Computed values

Re2B (space group I4/mcm), (211) facet by DFT-PBE => surface energy 2.5 J/m^2
Mo6SbS8 (space group R-3), (11-20) facet by DFT (r2SCAN) => surface energy 0.5 J/m^2